{"compound": "ZnAgAu2", "space_group": "P4/mmm", "method": "PET-MAD-S 1.6 (machine-learned potential)", "elastic stiffness constant C44 [GPa]": 40.85, "Poisson's ratio from the Hill-averaged bulk and shear moduli": 0.405, "longitudinal sound speed in the polycrystalline material [km/s]": 3.091, "polycrystalline transverse sound velocity [km/s]": 1.236, "Debye temperature from elastic wave velocities [K]": 163.2}